PBE predicts that the neutral phosphorus vacancy in wurtzite GaP [#186] (36-atom cell) (remark: doubtful) has a net spin magnetic moment per cell of 0.320 μ_B and a highest spin moment of any atom of 0.019 μ_B. PBEsol gives the neutral indium vacancy in InAlO3 [#155] (40-atom cell) a net spin magnetic moment per cell of 3 μ_B and a highest spin moment of any atom of 0.280 μ_B. r²SCAN+D3(BJ)-ATM predicts that a neutral Ga-on-V antisite in Mg2GaVP4 [I-4] (32-atom cell) has a net spin magnetic moment per cell of 1.921 μ_B and a highest spin moment of any atom of 0.126 μ_B. PBE predicts that a lead-on-lithium substitution in LiVO3 [#148] (12.5% Pb) has a net spin magnetic moment per cell of 1 μ_B and a highest spin moment of any atom of 0.675 μ_B. PBEsol gives the neutral cesium vacancy (site 3 of 3) in CsMnCl3 [#160] (30-atom cell) a net spin magnetic moment per cell of 9.001 μ_B and a highest spin moment of any atom of 4.320 μ_B. PBEsol gives an antimony-on-cadmium substitution in ordered Cd0.25Zn0.75S [#215] (1 in 4) (remark: doubtful) a net spin magnetic moment per cell of 0.922 μ_B. r2SCAN predicts that a selenium-on-fluorine substitution (next to 2 Cs and 4 Rb) in Cs2RbF3 [#69] (under -1.2% of biaxial strain in the (110) plane ({100} on the underlying cubic axes), 1 in 15) has a net spin magnetic moment per cell of 1 μ_B and a highest spin moment of any atom of 0.722 μ_B. r2SCAN gives an indium-on-zinc substitution in ordered Mg0.8Zn0.2O [#166] (1 in 4) (remark: doubtful) a net spin magnetic moment per cell of 0.125 μ_B and a highest spin moment of any atom of 0.014 μ_B. PBE gives a bismuth-on-lead substitution in ordered PbZr0.5Ti0.5O3 [#25] (25% Bi) a net spin magnetic moment per cell of 0.957 μ_B and a highest spin moment of any atom of 0.396 μ_B. PBEsol predicts that an yttrium-on-calcium substitution in anhydrite (CaSO4) (1 in 8) has a net spin magnetic moment per cell of 0.926 μ_B and a highest spin moment of any atom of 0.311 μ_B. LDA predicts that a nitrogen-on-oxygen substitution in ilmenite-type LiAsO3 (1 in 24) has a net spin magnetic moment per cell of 1 μ_B and a highest spin moment of any atom of 0.817 μ_B. PBEsol gives a neutral Si vacancy in PbSi4C5 [I-4] (30-atom cell) a net spin magnetic moment per cell of 2 μ_B and a highest spin moment of any atom of 0.324 μ_B. RPBE predicts that the neutral niobium vacancy (site 1 of 3) in ordered Ta0.25Nb0.75N [#25] (32-atom cell) (remark: doubtful) has a net spin magnetic moment per cell of 0.247 μ_B and a highest spin moment of any atom of 0.041 μ_B. PBE gives a zirconium-on-yttrium substitution in LaYAl2O6 [#155] (1 in 4) a net spin magnetic moment per cell of 0.999 μ_B and a highest spin moment of any atom of 0.632 μ_B. PBEsol predicts that the neutral rubidium vacancy in Rb2CaZnF6 [#123] (30-atom cell) has a net spin magnetic moment per cell of 1.001 μ_B and a highest spin moment of any atom of 0.098 μ_B. PBE+D4 gives a neutral Bi vacancy in Li3Bi [P63/mmc] (24-atom cell) (remark: doubtful: the moment doesn't fit the electron count, so bands are partly filled on this k-mesh) a net spin magnetic moment per cell of 0.778 μ_B and a highest spin moment of any atom of 0.119 μ_B.